* Zr2MnCoSe2 (No. 160), -1% isotropic strain within the (0001) plane: MACE-MPA-0 (machine-learned potential) E_strain 1.755 meV per atom, avg. in-plane stress (+ = tension) -1.606 GPa
* KTiOSe (Pmm2): vdW-DF2 magnetization M 0.25 μB per atom
* Al2NP (P-6m2): PET-MAD-S 1.6+D3(BJ) (machine-learned potential) (remark: doubtful: it relaxed to a cell whose proportions differ from the given one's by over 8%) lowest optical phonon frequency at Γ (imaginary shown as negative) -258.1 cm⁻¹
* TiSi2GeO8 (P-1), at 4 GPa: PBEsol (remark: doubtful) me* 1.99 mₑ
* WAl5 (No. 182), uniaxial strain ∥ [0001]: +1.6%: r²SCAN density of states within about 0.4 eV of the Fermi energy 0.172 states/eV per atom, E_strain 3.451 meV per atom, uniaxial stress (tension positive) 4.417 GPa
* ZnIn2SnO6 (P-6m2): PBE+D3 (remark: doubtful: it includes the strain energy of another functional's geometry) formation energy from the elements -1.45 eV/atom
* HfSnSSe3 (No. 156): PBE+D3(BJ) formation energy from the elements -0.93 eV/atom
* SnS2 (No. 122): PBE+D3(BJ) relative energy E_rel (reference: P63mc structure) 113.2 meV per atom